Computed values

Crystal  Space group  System  Method  Result
RhPtAl$_{2}$  Cmmm  -  WC  density of states within about 0.2 eV of the Fermi level 0.311 states/eV per atom; mean Fermi velocity 7.432 10⁵ m/s
Al$_{3}$BN$_{4}$  P$\bar{4}$3m  biaxially strained by +0.5% in the (110) plane  DD-RSH-CAM  calculated smallest direct gap 5.494 eV
Ti$_{3}$TaC$_{2}$As$_{2}$  P3m1  -  DFT-r2SCAN  calculated band gap 0.00 eV
AgPdP  F$\bar{4}$3m  -  SCAN  density of states within about 0.2 eV of the Fermi level 0.512 states/eV per atom; mean Fermi velocity 7.723 10⁵ m/s